Simulation summary

V2Co3 (P21/m)
functional: hybrid DFT (HSE06)
electronic DOS in a window of about ±0.4 eV centered on the Fermi energy: 0.516 states/eV per atom

ordered Hg$_{0.25}$Zn$_{0.75}$S$_{0.25}$Te$_{0.75}$ (Amm2), (010)-oriented surface, film 21.2 angstroms in thickness
functional: HISS
E$_{vac}$ − E$_{VBM}$: 5.97 eV

Mo2STe3 (Pmn21), sheet, 2 layers
functional: DFT (LDA)
remark: doubtful
E$_{vac}$ − E$_{CBM}$: 3.91 eV

K$_{2}$CdGeS$_{4}$ (I$\bar{4}$2m)
functional: DFT (LDA)
remark: doubtful: it includes the strain energy of another functional's geometry
heat of formation: -0.93 eV per atom

GaAl2Se3 (C2/m)
functional: r2SCAN+D3(BJ)
harmonic average of the effective mass of holes over crystal directions: 0.772 m₀

Hg$_{3}$STe$_{2}$ (I$\bar{4}$m2)
functional: PET-OMat-S (machine-learned potential)
G$_{H}$: 12.53 GPa
VRH Young's modulus: 33.71 GPa
second-order elastic constant C$_{11}$: 59.16 GPa
second-order elastic constant C$_{12}$: 19.09 GPa
second-order elastic constant C$_{13}$: 31.80 GPa
second-order elastic constant C$_{33}$: 44.20 GPa

LaZnSi (P6$_{3}$/mmc), (11$\bar{2}$0)-oriented surface, film 4.2 angstroms in thickness
functional: DFT (r2SCAN)
γ$_{surf}$: 1.28 J/m^2

Nb5Se4 (I4/m), Sn substituting for Nb (12-fold site), 1 in 15
functional: hybrid DFT (HSE06)
electronic DOS in a window of about ±0.4 eV centered on the Fermi energy: 0.435 states/eV per atom